First-principles data

CuRuTa₄W₄ (space group Cmmm) by DFT (PBEsol) => enthalpy of formation -0.04 eV/atom
Ga₂SSe (space group R3m), +1% uniaxial deformation along [1-100], cell otherwise fixed by HSE06+D3(BJ) => min. optical phonon freq. at Γ (imag. as negative) 24.29 cm^-1
Ba3Ca (space group Pmm2) by DFT-LDA => average DOS within approximately ±0.2 eV of the Fermi level 1.476 states/eV per atom
Al2S3 (space group Cc) by PET-OMat-S+D3(BJ) (machine-learned potential) => enthalpy of formation -1.15 eV/atom; vs experimental value: Al2S3 (P61): formation enthalpy = -724 kJ/mol (single crystal, 298 K)